DFT results

Q: What does HSE06 hybrid DFT give for RbKLiAs [P21/m]?
A: The theoretical band gap is 1.39 eV.

Task: estimate the DFT (PBEsol) result for a neutral vanadium vacancy in VNbO4 [C2/c] (supercell of 24 atoms).
Answer: density of states within about 0.4 eV of the Fermi level 0.378 states/eV per atom, spin polarisation near the Fermi level 66.22 %, net spin moment of the cell 2.991 μB and largest spin moment on one atom 0.713 μB

Q: What does SOGGA give for substitutional Nb on the Ta site (next to 10 Co and 2 Rh) in Ta3RhCo8 [P2/m] (1 out of 6)?
A: The density of states within about 0.4 eV of the Fermi level is 1.077 states/eV per atom.

Q: What does rev-vdW-DF2 give for the (110) surface of ScRh4 [I4/m] (8.6 Å thick film)?
A: The theoretical band gap is 0.00 eV.

Task: estimate the HSE06 hybrid DFT result for Ba4PI5 [C2/m].
Answer: shortest distance between two atoms 3.218 Å

Task: estimate the HSE06 hybrid DFT result for neutral O at an interstitial site in Ca2YCu2 [P4/mbm] (supercell of 30 atoms).
Answer: density of states within about 0.4 eV of the Fermi level 0.521 states/eV per atom

Q: What does r2SCAN meta-GGA give for substitutional Cd on the Fe site in Ruddlesden-Popper Sr3Fe2O6 (1 out of 8) (remark: not the ground state)?
A: The lattice constant a is 3.927 Å, the lattice constant c is 20.03 Å, the mean distance from the doped site to its 5 nearest neighbours is 2.169 Å and the change in volume per atom is 1.696 %.

Q: What does HSE06 hybrid DFT give for Y4SiPTe2 [P2/m]?
A: The elastic Debye temperature is 331.5 K.

Q: What does DFT (PBEsol) give for the (001) surface of scheelite-type sodium perrhenate (8.7 Å thick film)?
A: The ionization potential is 8.04 eV.

Task: estimate the MS1 result for neutral Li at an interstitial site in ZrPt3S2Se6 [P3m1] (supercell of 36 atoms).
Answer: density of states within about 0.4 eV of the Fermi level 0.256 states/eV per atom

Q: What does r2SCAN meta-GGA give for TaNb3Ru2 [Amm2]?
A: The density is 11.09 g/cm³, the mean distance to the nearest neighbour is 2.747 Å, the lattice constant a is 4.525 Å, the lattice constant b is 4.518 Å, the lattice constant c is 9.699 Å and the mean distance from Ta to its 14 nearest neighbours is 2.967 Å.

Q: What does DFT (PBEsol) give for Se substituting for Cl (site 2 of 2) in KLaIn2Cl6 [R3] (1 in 18)?
A: The lattice constant a is 7.632 Å, the lattice constant c is 19.83 Å, the mean distance from the doped site to its 4 nearest neighbours is 2.951 Å and the change in volume per atom is -0.846 %.

Task: estimate the r2SCAN meta-GGA result for a neutral Au vacancy (site 3 of 4) in Au3CuSn4 [P-3m1] (supercell of 48 atoms).
Answer: density of states within about 0.4 eV of the Fermi level 0.347 states/eV per atom

Task: estimate the r2SCAN meta-GGA result for a neutral Zr antisite on the vanadium site in ZrVRh6 [P4/mmm] (supercell of 32 atoms).
Answer: density of states within about 0.4 eV of the Fermi level 0.741 states/eV per atom

Task: estimate the r2SCAN meta-GGA result for Cu substituting for Ru in MoRu4Al3 [I4/mmm] (1 in 16).
Answer: lattice constant a 4.263 Å, lattice constant c 12.01 Å, mean distance from the doped site to its 8 nearest neighbours 2.636 Å and change in volume per atom -0.088 %

Task: estimate the DFT (PBEsol) result for Rb2KTcO4 [I-4].
Answer: mean electron effective mass 1.55 electron masses